Simulation summary

Task: estimate the PBEsol+DMFT result for Ni$_{3}$MnSc$_{2}$ (space group No. 194).
Answer: maximum long-time d-shell magnetic moment in the paramagnetic phase 2.708 μ_B and highest instantaneous on-site magnetic moment of the d electrons 3.074 μ_B

Q: What does PBEsol+DMFT give for VGeO$_{4}$ (space group No. 109)?
A: The maximum long-time d-shell magnetic moment in the paramagnetic phase is 1.012 μ_B and the highest instantaneous on-site magnetic moment of the d electrons is 1.548 μ_B.